DFT results

rock-salt BaO in Fm-3m, no. 225 / r2SCAN, of the electrons alone, at long wavelengths / refractive index 1.970 / birefringence 0.000 [lab value: refractive index = 1.98 (rock-salt, at 589 nm)]